DFT results

1. BiAgTe₂ (space group R3̄m, rhombohedral), Sb substitutional on Te, 1 out of 14: LDA average DOS within approximately ±0.4 eV of the Fermi level 0.320 states/eV per atom
2. Al₁₀Nb₃Ti₃ (space group Cmmm, orthorhombic), Hf substitutional on Nb (next to 12 Al), 1 out of 6: HSEsol average DOS within approximately ±0.4 eV of the Fermi level 0.367 states/eV per atom
3. Sc2AgSi2 (space group P4/mbm), neutral Xe interstitial, 30-atom cell: r2SCAN+SOC average DOS within approximately ±0.4 eV of the Fermi level 0.376 states/eV per atom
4. CsCl-type AlFe, Hf substitutional on Fe, 1 out of 16: optB86b-vdW average DOS within approximately ±0.4 eV of the Fermi level 1.097 states/eV per atom, electron spin polarization in an energy window around EF -47.68 %, highest spin magnetic moment among all atomic sites 0.559 μ_B
5. 1T-ZrTe₂ (space group P3̄m1, trigonal), Ti substitutional on Zr, 25% Ti doping: r2SCAN-L average DOS within approximately ±0.4 eV of the Fermi level 0.349 states/eV per atom
6. In3Te (space group R-3m), neutral C interstitial, 28-atom cell: BEEF-vdW average DOS within approximately ±0.4 eV of the Fermi level 0.381 states/eV per atom
7. AgPt₃ (space group P6̄m2, hexagonal), neutral N at an interstitial site, supercell of 36 atoms: GGA-PBEsol average DOS within approximately ±0.4 eV of the Fermi level 1.021 states/eV per atom
8. Cu₂Ba₂PAs (space group Amm2, orthorhombic): GGA-PBEsol average DOS within approximately ±0.4 eV of the Fermi level 0.226 states/eV per atom